Calculated properties

Crystal	Space group	System	Method	Remark	Result
ordered K0.5Li0.5TaO3	Pmm2, No. 25	V(O)× defect (site 3 of 4), 30-site supercell	PBE	doubtful: the moment doesn't fit the electron count, so bands are partly filled on this k-mesh	total magnetic moment per cell 0.829 μ_B; maximum spin magnetic moment on a single atom 0.237 μ_B
Na4BaS2I2	P4/mmm, No. 123	Te(I) defect (4-fold site), x_Te = 25%	PBEsol	-	total magnetic moment per cell 0.947 μ_B; maximum spin magnetic moment on a single atom 0.210 μ_B
CuAu-ordered Al0.5Ga0.5N	P-4m2, No. 115	C(N) defect, site fraction 1/16	LDA	doubtful	total magnetic moment per cell 0.369 μ_B; maximum spin magnetic moment on a single atom 0.085 μ_B
KNiPS4	P4_2/mnm, No. 136	V(Ni)× defect (site 2 of 2), 28-site supercell	PBEsol	doubtful: the moment doesn't fit the electron count, so bands are partly filled on this k-mesh	total magnetic moment per cell 0.663 μ_B; maximum spin magnetic moment on a single atom 0.244 μ_B
cubic Li3Bi	Fm-3m	neutral Li vacancy (next to 4 Bi and 4 Li), 32-atom cell	PBEsol	doubtful	total magnetic moment per cell 0.001 μ_B; maximum spin magnetic moment on a single atom 0.000 μ_B
H2CoO2	C2/m, No. 12	Fe(Co) defect, site fraction 1/10	vdW-DF	-	total magnetic moment per cell 1.037 μ_B; maximum spin magnetic moment on a single atom 3.686 μ_B
BN	-	Si substituting for B in a sheet, 11.1% Si	PBEsol	-	total magnetic moment per cell 1 μ_B; maximum spin magnetic moment on a single atom 0.243 μ_B
ordered Sn1.5Ge0.5SiN4	Pm, No. 6	V(Sn)× defect (site 2 of 3), 28-site supercell	PBEsol	-	total magnetic moment per cell 4.001 μ_B